Task: estimate the optB86b-vdW on r2SCAN geometries result for an Os dopant on a Mo site in molybdenum mononitride (MoN) in Pnma (remark: not checked against measurements; the perfect host can distort, which makes this less sure).
Answer: Os impurity formation energy, referenced to bulk Os and bulk Mo 2.61 eV

Q: What does r2SCAN+rVV10 on rescaled r2SCAN geometries give for oxygen trapped by the nitrogen vacancy in N6Ta5 in P6_3/mcm (O coordinated by 5 Ta and 1 N, vacancy formation energy included, O referenced to O2 gas and removed N to elemental N) (remark: not checked against measurements; the real crystal is probably full of vacancies, unlike this ideal one)?
A: The solution energy without ZPE correction is -1.23 eV and the ΔE_sol (with r2SCAN ZPE correction) is -1.20 eV.

Q: What does PBEsol on r2SCAN geometries give for a Pt dopant on a N site in tungsten mononitride (WN) in Pm-3m (remark: not checked against measurements)?
A: The E_sol(Pt) vs. bulk Pt and N2 is 4.29 eV.

Task: estimate the RPBE on r2SCAN geometries result for a substitutional Sb dopant in gold (Au) in Fm-3m (remark: not checked against measurements).
Answer: Sb defect formation energy (reference: elemental bulk Sb) 0.43 eV

Task: estimate the r2SCAN+rVV10 on r2SCAN geometries result for an extra Ni atom in porous organosilicate glass (SiCOH) with two methyl groups to three Si (charge 0, mean over cells' lowest sites) (remark: not checked against measurements; the glass is a bond-switching model).
Answer: formation energy in the Ni-rich limit (bulk Ni reference) 3.00 eV and insertion energy relative to an isolated Ni atom -1.84 eV

Task: estimate the RPBE on r2SCAN geometries result for Mg on Ni's site in Ni3Si in Pm-3m (rich limits set by the pure elements or spontaneous vacancies, ignoring other compounds) (remark: not checked against measurements).
Answer: solution energy of Mg under Ni-rich conditions, relative to bulk Mg 0.77 eV and solution energy of Mg under Si-rich conditions, relative to bulk Mg 0.20 eV

Task: estimate the PBEsol on r2SCAN geometries result for a La dopant on a Hf site in hafnium diboride (HfB2) in P6/mmm (remark: not checked against measurements; may not be converged with the cell's size).
Answer: La impurity formation energy, referenced to bulk La and bulk Hf 4.62 eV

Task: estimate the RPBE on r2SCAN geometries result for an extra In atom in amorphous W4N (relaxed from the largest voids, mean over sites) (remark: not checked against measurements; a learned potential made the glass; an estimate, as the glass settled further at some sites).
Answer: formation energy in the In-rich limit (bulk In reference) 1.85 eV

Task: estimate the RPBE on r2SCAN geometries result for an Y dopant on a Rh site in rhodium silicide (RhSi) in Pnma (remark: not checked against measurements; may not be converged with the cell's size).
Answer: Y impurity formation energy, referenced to bulk Y and bulk Rh 2.50 eV

Task: estimate the r2SCAN+rVV10 on r2SCAN geometries result for an Mo atom inserted into amorphous La2Si2O7 (+5 charge state, Fermi level at the middle of the gap, averaged over supercells using the most stable site in each) (remark: not checked against measurements; a learned potential made the glass).
Answer: formation energy in the Mo-rich limit (bulk Mo reference) 0.39 eV and insertion energy relative to an isolated Mo atom -5.59 eV

Task: estimate the PBEsol on rescaled r2SCAN geometries result for the Cl interstitial in niobium nitride (NbN) in P-6m2 (most stable configuration, Cl on the site of a displaced N atom, 6 Nb and 9 N neighboring Cl, host N left off lattice positions, relative to Cl2 gas) (remark: not checked against measurements; the small cell strains the interstitial, raising its energy).
Answer: solution energy without ZPE correction 7.80 eV and ΔE_sol (with r2SCAN ZPE correction) 7.86 eV

Q: What does r2SCAN meta-GGA give for the W interstitial in niobium disilicide (NbSi2) in P6_222 (remark: not checked against measurements)?
A: The W defect formation energy (reference: elemental bulk W) is 5.19 eV.

Q: What does RPBE on r2SCAN geometries give for an Au dopant on a C site in molybdenum monocarbide (MoC) in P-6m2 (Δμ_i ≤ 0 and vacancy E_f ≥ 0 as the only bounds on the rich limits, no limits from other compounds) (remark: not checked against measurements)?
A: The solution energy of Au under Mo-rich conditions, relative to bulk Au is 7.96 eV and the solution energy of Au under C-rich conditions, relative to bulk Au is 8.33 eV.

Q: What does RPBE on rescaled r2SCAN geometries give for boron trapped by the tantalum vacancy in AlCTa2 in P6_3/mmc (B next to 2 Al and 4 Ta, one Al atom moved from its own site to a site of Ta, including the vacancy's formation, B taken from α-rhombohedral B, removed Ta referred to the pure element) (remark: not checked against measurements; a site further from the vacancy may bind it more)?
A: The solution energy without ZPE correction is 4.12 eV.

Q: What does PBEsol on rescaled r2SCAN geometries give for interstitial S in Ni2Al3 in P-3m1 (most stable site, S takes a site of Ni and pushes that atom out, S next to 7 Al, host Ni displaced off the lattice sites, S taken from S2 gas) (remark: not checked against measurements; the lowest interstitial has a host atom off its site, which may take a high barrier to reach; in the undisturbed crystal it would dissolve less, bind to vacancies more strongly and perhaps move faster)?
A: The solution energy without ZPE correction is 0.28 eV and the ΔE_sol (with r2SCAN ZPE correction) is 0.31 eV.

Task: estimate the PBEsol on r2SCAN geometries result for a Mo dopant on a Si site in titanium monosilicide (TiSi) in Pnma (Δμ_i ≤ 0 and vacancy E_f ≥ 0 as the only bounds on the rich limits, no limits from other compounds) (remark: not checked against measurements).
Answer: solution energy of Mo under Ti-rich conditions, relative to bulk Mo 1.33 eV and solution energy of Mo under Si-rich conditions, relative to bulk Mo 3.03 eV

Q: What does PBE0-D3(BJ) on r2SCAN+rVV10 geometries give for one CO2 molecule in glassy As2Se3 (lowest-energy solute site in one amorphous cell, centred 2.96 Å from the nearest atom of the solute-free host, minimum solute–host separation r(O–As) = 3.15 Å) (remark: not checked against measurements; a learned potential made the glass)?
A: The ΔE_sol (free gas → dissolved state, negative if exothermic) is -0.43 eV.

Q: What does r2SCAN meta-GGA give for O trapped at a vacancy of Co in CoSi2 in Fm-3m (O next to 2 Si, including the vacancy's formation, O taken from O2 gas, removed Co referred to the pure element) (remark: not checked against measurements)?
A: The solution energy without ZPE correction is -0.16 eV and the E_sol (with ZPE) is -0.14 eV.

Task: estimate the PBEsol on rescaled r2SCAN geometries result for interstitial F in NiSi2 in Fm-3m (most stable site, F next to 8 Si and 6 Ni, F taken from F2 gas) (remark: not checked against measurements).
Answer: solution energy without ZPE correction -0.54 eV and ΔE_sol (with r2SCAN ZPE correction) -0.54 eV

Task: estimate the optB86b-vdW on r2SCAN geometries result for a Re dopant on a Ta site in tantalum nitride (TaN) in P-62m (most favorable crystallographically distinct site, rich conditions limited only by the pure elements or spontaneous vacancies, no other intermetallics or compounds included) (remark: not checked against measurements; may not be converged with the cell's size).
Answer: solution energy of Re under Ta-rich conditions, relative to bulk Re 3.16 eV and solution energy of Re under N-rich conditions, relative to bulk Re 0.48 eV

Q: What does DD-PBE0 on r2SCAN geometries give for an interstitial Sb atom in sp²-bonded a-BN (+2 charge state, Fermi level at the middle of the gap, averaged over supercells using the most stable site in each) (remark: not checked against measurements; the glass is a bond-switching model; the glass settled further in some cells)?
A: The insertion energy relative to an isolated Sb atom is -0.04 eV.

Task: estimate the optB86b-vdW on r2SCAN geometries result for a Fe dopant on a Pd site in palladium silicide (Pd2Si) in P-62m (most favorable crystallographically distinct site, rich conditions limited only by the pure elements or spontaneous vacancies, no other intermetallics or compounds included) (remark: not checked against measurements).
Answer: solution energy of Fe under Pd-rich conditions, relative to bulk Fe 1.39 eV and solution energy of Fe under Si-rich conditions, relative to bulk Fe 0.38 eV

Q: What does PBEsol on r2SCAN geometries give for an extra Zn atom in amorphous Pd80Si20 (relaxed from the largest voids, mean over sites) (remark: not checked against measurements; a learned potential made the glass)?
A: The formation energy in the Zn-rich limit (bulk Zn reference) is -0.43 eV and the solution energy at the easiest hop's saddle against bulk Zn is 0.35 eV.

Task: estimate the PBEsol on rescaled r2SCAN geometries result for one B atom captured by the V monovacancy in divanadium nitride (V2N) in P-31m (vacancy creation plus B insertion beside 1 N, B2H6 dissociating to supply B and give off H2, removed V at the pure element's chemical potential) (remark: not checked against measurements).
Answer: solution energy without ZPE correction 3.23 eV and ΔE_sol (with r2SCAN ZPE correction) 2.90 eV